First-principles data

Task: estimate the vdW-DF2 result for C10H4Cl2N4Te4 (space group P21/c).
Answer: hole eff. mass (directional harmonic avg.) 1.873 m₀

Task: estimate the TASK result for Ga$_2$Zn$_2$O$_5$ (gallium zinc oxide) (space group P-3m1, no. 164) (remark: doubtful).
Answer: hole eff. mass (directional harmonic avg.) 1.385 m₀

Task: estimate the r²SCAN+D3(BJ) result for C$_8$H$_6$Cl$_4$ (space group P-1, no. 2) (on the lattice of C8H6Br4) (remark: doubtful).
Answer: hole eff. mass (directional harmonic avg.) 4.198 m₀

Q: What does r2SCAN give for BaSbO3 (space group C2/m) (+1.5% uniaxial strain along [001]) (remark: doubtful)?
A: The hole eff. mass (directional harmonic avg.) is 0.617 m₀.

Task: estimate the r2SCAN result for K2SCl4I2 (space group I4/mmm).
Answer: hole eff. mass (directional harmonic avg.) 1.082 m₀

Task: estimate the GLLB-SC result for CuAlTe2 (space group I-42d) (-2.25% uniaxial strain along [001]).
Answer: hole eff. mass (directional harmonic avg.) 0.320 m₀

Task: estimate the r²SCAN+D3(BJ) result for Hf2Sn3S10 (space group C2/m).
Answer: hole eff. mass (directional harmonic avg.) 0.802 m₀

Task: estimate the r2SCAN result for K4AuCuAsP (space group Cm) (at 1 GPa).
Answer: hole eff. mass (directional harmonic avg.) 1.930 m₀

Q: What does SCAN give for Ga$_2$Al$_2$PAs$_3$ (space group P3m1, no. 156)?
A: The hole eff. mass (directional harmonic avg.) is 0.218 m₀.

Task: estimate the TASK result for InAl4As4Sb (space group I-4m2) (+2.4% biaxial strain in the (001) plane).
Answer: hole eff. mass (directional harmonic avg.) 0.262 m₀

Q: What does PBEsol give for KGeO$_2$H (space group Cmcm, no. 63)?
A: The hole eff. mass (directional harmonic avg.) is 1.238 m₀.

Task: estimate the rev-vdW-DF2 result for TlInCl$_6$ (thallium indium chloride) (space group C2, no. 5) (-1.2% biaxial strain in the (001) plane) (remark: doubtful).
Answer: hole eff. mass (directional harmonic avg.) 2.362 m₀

Q: What does mTASK give for Cd6S2SeTe3 (space group Cm) (+2% biaxial strain in the (001) plane)?
A: The hole eff. mass (directional harmonic avg.) is 0.345 m₀.

Task: estimate the rev-vdW-DF2 result for C8H22N2O20 (space group P-1) (remark: doubtful).
Answer: hole eff. mass (directional harmonic avg.) 8.653 m₀

Q: What does r2SCAN give for Pb$_4$Zn$_2$S$_3$Te$_3$ (space group P3m1, no. 156) (at 3 GPa)?
A: The hole eff. mass (directional harmonic avg.) is 0.353 m₀.

Task: estimate the MS-B86bl result for C6H14S5 (space group C2) (at 3 GPa).
Answer: hole eff. mass (directional harmonic avg.) 1.550 m₀